Formula & Space group & Method & Atomic volume [Å³/atom] \\
\hline
NiAs-type AlP & P6$_{3}$/mmc & PET-OMAD-S (machine-learned potential) & 15.9 \\